First-principles data

tetragonal LaMnMoSi2 in #119 was studied in DFT (r2SCAN), where its reflectance (450 nm) equals 49 %, its reflectance (550 nm) equals 49 %, its reflectance (633 nm) equals 52 % and its reflectance (650 nm) equals 52 %.
Within r²SCAN+rVV10, cubic SeTe3 in #229 is found to have a reflectance (450 nm) of 96 %, a reflectance (550 nm) of 96 %, a reflectance (633 nm) of 97 % and a reflectance (650 nm) of 97 %.
rhombohedral AsPu2S in #166 was studied in DFT (r2SCAN), where its reflectance (450 nm) equals 31 %, its reflectance (550 nm) equals 37 %, its reflectance (633 nm) equals 35 % and its reflectance (650 nm) equals 37 %.
Within DFT (r2SCAN), rhombohedral InLa4Zn3 in #166 is found to have a reflectance (450 nm) of 61 %, a reflectance (550 nm) of 62 %, a reflectance (633 nm) of 58 % and a reflectance (650 nm) of 58 %.